Simulation summary

Calculations on Bi5As4Te (space group Immm, orthorhombic) with r2SCAN yield an average volume per atom of 28.4 Å3/atom.